{"formula": "NpRb₂O₂F₄", "sg": "C2/m", "xc": "r²SCAN+U", "avg. Bader charge (Rb) [e]": 0.92, "avg. Bader charge (Np) [e]": 2.99, "avg. Bader charge (O) [e]": -0.92, "avg. Bader charge (F) [e]": -0.75}
{"formula": "potassium lithium plutonium sulfide K₂Li₂PuS₄", "sg": "C2/m", "xc": "DFT (r2SCAN)", "avg. Bader charge (K) [e]": 0.82, "avg. Bader charge (Li) [e]": 0.87, "avg. Bader charge (Pu) [e]": 1.96, "avg. Bader charge (S) [e]": -1.34}
{"formula": "Nb-Rh-Pt compound Nb₄RhPt₃", "sg": "C2/m", "xc": "DFT (r2SCAN)", "avg. Bader charge (Nb) [e]": 1.11, "avg. Bader charge (Rh) [e]": -0.79, "avg. Bader charge (Pt) [e]": -1.21}
{"formula": "CrZn15", "sg": "P-6m2", "xc": "DFT (r2SCAN)", "avg. Bader charge (Cr) [e]": 0.54, "avg. Bader charge (Zn) [e]": -0.04}
{"formula": "Am", "sg": "Fm3̄m", "xc": "DFT (r2SCAN)", "avg. Bader charge (Am) [e]": 0.00}
{"formula": "manganese iron iridium silicide MnFeIrSi", "sg": "F4̄3m", "xc": "DFT (r2SCAN)", "avg. Bader charge (Mn) [e]": 0.79, "avg. Bader charge (Fe) [e]": 0.11, "avg. Bader charge (Ir) [e]": -1.51, "avg. Bader charge (Si) [e]": 0.61}
{"formula": "Li3Nd2PmSe6", "sg": "C2/m", "xc": "DFT (r2SCAN)", "avg. Bader charge (Li) [e]": 0.91, "avg. Bader charge (Nd) [e]": 1.87, "avg. Bader charge (Pm) [e]": 1.87, "avg. Bader charge (Se) [e]": -1.39}
{"formula": "Au-Ag-In compound Au₂AgIn", "sg": "Fm3̄m", "xc": "DFT (r2SCAN)", "avg. Bader charge (Au) [e]": -0.51, "avg. Bader charge (Ag) [e]": 0.18, "avg. Bader charge (In) [e]": 0.84}
{"formula": "Ba₄MgC₄N₈F₂", "sg": "P2₁/c", "xc": "DFT (r2SCAN)", "avg. Bader charge (Ba) [e]": 1.62, "avg. Bader charge (Mg) [e]": 1.77, "avg. Bader charge (C) [e]": 1.64, "avg. Bader charge (N) [e]": -1.64, "avg. Bader charge (F) [e]": -0.85}
{"formula": "Pt-Zn-Ga compound PtZnGa", "sg": "P4/nmm", "xc": "DFT (r2SCAN)", "avg. Bader charge (Pt) [e]": -1.26, "avg. Bader charge (Zn) [e]": 0.51, "avg. Bader charge (Ga) [e]": 0.75}
{"formula": "lithium manganese uranium selenide Li₃MnU₂Se₆", "sg": "C2/m", "xc": "DFT (r2SCAN)", "avg. Bader charge (Li) [e]": 0.91, "avg. Bader charge (Mn) [e]": 1.19, "avg. Bader charge (U) [e]": 1.91, "avg. Bader charge (Se) [e]": -1.29}
{"formula": "zinc manganese fluoride ZnMnF₄", "sg": "P2₁/c", "xc": "r²SCAN+U", "avg. Bader charge (Zn) [e]": 1.53, "avg. Bader charge (Mn) [e]": 1.66, "avg. Bader charge (F) [e]": -0.80}
{"formula": "Cs2AgP", "sg": "Cmcm", "xc": "r²SCAN+rVV10", "avg. Bader charge (Cs) [e]": 0.70, "avg. Bader charge (Ag) [e]": -0.19, "avg. Bader charge (P) [e]": -1.20}
{"formula": "calcium magnesium nitride Ca₅MgN", "sg": "Immm", "xc": "r²SCAN+rVV10", "avg. Bader charge (Ca) [e]": 1.07, "avg. Bader charge (Mg) [e]": -3.23, "avg. Bader charge (N) [e]": -2.14}
{"formula": "Mn6Ru6Ga3Ge", "sg": "R-3m", "xc": "DFT (r2SCAN)", "avg. Bader charge (Mn) [e]": 0.56, "avg. Bader charge (Ru) [e]": -0.69, "avg. Bader charge (Ga) [e]": 0.19, "avg. Bader charge (Ge) [e]": 0.19}
{"formula": "CsP4H7", "sg": "P1", "xc": "DFT (r2SCAN)", "avg. Bader charge (Cs) [e]": 0.83, "avg. Bader charge (P) [e]": 0.71, "avg. Bader charge (H) [e]": -0.52}
{"formula": "SrCa2I6", "sg": "C2/m", "xc": "r²SCAN+rVV10", "avg. Bader charge (Sr) [e]": 1.53, "avg. Bader charge (Ca) [e]": 1.53, "avg. Bader charge (I) [e]": -0.76}
{"formula": "C13H12ClNO", "sg": "P21", "xc": "r²SCAN+rVV10", "avg. Bader charge (C) [e]": 0.06, "avg. Bader charge (H) [e]": 0.21, "avg. Bader charge (O) [e]": -1.23, "avg. Bader charge (N) [e]": -1.36, "avg. Bader charge (Cl) [e]": -0.77}
{"formula": "Sr3Ca13", "sg": "Amm2", "xc": "DFT (r2SCAN)", "avg. Bader charge (Sr) [e]": 0.79, "avg. Bader charge (Ca) [e]": -0.18}
{"formula": "C₁₅H₁₆O₂S₂", "sg": "P1̄", "xc": "r²SCAN+rVV10", "avg. Bader charge (C) [e]": 0.09, "avg. Bader charge (H) [e]": 0.05, "avg. Bader charge (O) [e]": -1.16, "avg. Bader charge (S) [e]": 0.09}
{"formula": "Cr-Fe-Ga compound CrFe₁₄Ga", "sg": "Cmmm", "xc": "DFT (r2SCAN)", "avg. Bader charge (Cr) [e]": 0.48, "avg. Bader charge (Fe) [e]": -0.02, "avg. Bader charge (Ga) [e]": -0.17}
{"formula": "VWO4", "sg": "P-1", "xc": "r²SCAN+U", "avg. Bader charge (V) [e]": 1.99, "avg. Bader charge (W) [e]": 2.89, "avg. Bader charge (O) [e]": -1.22}
{"formula": "Nb-Pd-Cu compound NbPd₆Cu", "sg": "P4/mmm", "xc": "DFT (r2SCAN)", "avg. Bader charge (Nb) [e]": 1.56, "avg. Bader charge (Pd) [e]": -0.30, "avg. Bader charge (Cu) [e]": 0.27}
{"formula": "Mg-Ni-Ir compound Mg₂NiIr", "sg": "Fm3̄m", "xc": "DFT (r2SCAN)", "avg. Bader charge (Mg) [e]": 1.59, "avg. Bader charge (Ni) [e]": -0.78, "avg. Bader charge (Ir) [e]": -2.40}